First-principles data

At the rev-vdW-DF2 level, CH<sub>3</sub>C(O)<sub>2</sub>CHC(O)O(ads) → CH<sub>3</sub>C(O)<sub>2</sub>CC(O)O(ads) + H(ads) on the Rh(100) surface (remark: this method missed its lab check) shows an energy barrier for the surface reaction from the adsorbed initial state of 0.92 eV.